compound	space group	theory	result
orthorhombic ordered Ba$_{0.5}$Sr$_{0.5}$ZrO$_3$	Imm2	DFT-PBEsol	Ba–neighbour distance averaged over the 5 closest atoms 2.748 Å
monoclinic ordered Ba$_{0.5}$Sr$_{0.5}$HfO$_3$	Pm	DFT-HSE06	Ba–neighbour distance averaged over the 5 closest atoms 2.619 Å; Sr–neighbour distance averaged over the 5 closest atoms 2.552 Å